With GGA-PBEsol, we obtain for Mg3Ir2PtIn3 (P-62m) a density of states N(E) averaged over approximately EF ± 0.4 eV of 0.420 states/eV per atom.
With GGA-PBEsol, we obtain for orthorhombic VFe2Sn3 (Cmmm, #65) a net magnetization of 0.7 μB per atom.
Calculations on SrCa3Au2P2 (Cm) with HSE yield a mean interatomic distance between strontium and its 6 nearest neighbouring atoms of 3.142 Å and a mean interatomic distance between calcium and its 6 nearest neighbouring atoms of 3.059 Å.
With Stillinger-Weber (force field), we obtain for monoclinic CdHgZn3Te5 (Cm, #8) a mean atomic volume of 30 A^3/atom.
Calculations on a sheet of Sb4S2SeTe3 (Cm) (1 layer) with DFT-LDA yield a calculated minimum direct band gap of 0.930 eV.
With HSE, we obtain for cubic Y6Al2N(111) (Fm-3m, #225) (film thickness 16.4 Å) a calculated band gap Eg of 0.0 eV.
With MACE-MPA-0 (machine-learned potential), we obtain for a neutral O interstitial in BaPbOsO6 (P312) (27-atom cell, from the pure elements) an E_form of 0.2 eV.
Calculations on hexagonal La3Pt2In3(10-10) (P-62m, #189) (film thickness 13.5 Å) with HSE yield a density of states N(E) averaged over approximately EF ± 0.2 eV of 0.544 states/eV per atom.
Calculations on a neutral Se vacancy (site 1 of 4) in In5Ga3Te4Se4 (Cm) (48-atom cell) with r²SCAN+D3(BJ) yield a mean outward displacement of first-shell atoms from the defect site of -0.110 Å and a maximum change in position of a host atom of 0.747 Å.
With MACE-MPA-0 (machine-learned potential), we obtain for the (10-10) surface of CrRhAs (P-62m) (11.1 Å film) (remark: not the ground state) a surface formation energy of 1.2 J/m2.
With MS-PBEl, we obtain for Ti2Pt9Ge (P4/mmm) a density of states N(E) averaged over approximately EF ± 0.4 eV of 0.526 states/eV per atom.
Calculations on neutral v_Zr (site 3 of 3) in trigonal ordered Zr0.75Ti0.25As (P3m1, #156) (32-atom host supercell, chemical potentials taken from the elemental phases) with mBEEF (remark: doubtful: it includes the strain energy of another functional's geometry) yield an E_form of 3.0 eV.
Calculations on a (110)-oriented film of TaPd2Zn (ca. 8 Å thick, outermost palladium exchanged for rhodium) with HSE yield a density of states N(E) averaged over approximately EF ± 0.2 eV of 0.492 states/eV per atom.
With vdW-DF3-opt1, we obtain for the (001) surface of V3Ru (Cmcm) (8.4 Å film) a density of states N(E) averaged over approximately EF ± 0.2 eV of 1.089 states/eV per atom.
Calculations on YCu4Zn2 (I4/mmm) with PET-MAD-S 1.6 (machine-learned potential) yield a bulk modulus of 100 GPa.
Calculations on triclinic LiFeO3 (P1, #1) with HSE (remark: not the ground state) yield a calculated width of the largest electronic gap close to EF of 2.362 eV, a calculated gap between the highest occupied and lowest unoccupied levels of 2.362 eV and a largest atomic spin magnetic moment of 2.651 μB.